Computed values

| Compound | Case | Functional | Remark | Core-level C 1s binding-energy shift (relative to C bonded to 3 H and N in gaseous HMe-amd, a mean over 2 such atoms) [eV] |
|---|---|---|---|---|
| silanol-terminated SiO<sub>2</sub> (α-cristobalite, (101) face) with 4.9 single ≡Si–OH sites per nm² | C atom (in C4H11N2, which has no bond to the surface; bonded to 3 H and N; one of 2 alike) of reacted N,N'-dimethylacetamidine (turned into C4H11N2 (with H from the slab, with no bond to the surface)), adsorbate coverage of 0.61 per nm² | HSE06 ΔSCF on r²SCAN+rVV10 geometries | not checked against measurements; other products may be lower | 0.91 |